* Be2Zn2Te3Se (Pm): DFT-HSE06 (remark: doubtful: it includes the strain energy of another functional's geometry) mixing enthalpy with respect to Pmc21 BeZnTe2 and Pmc21 BeZnSe2 30.65 meV/atom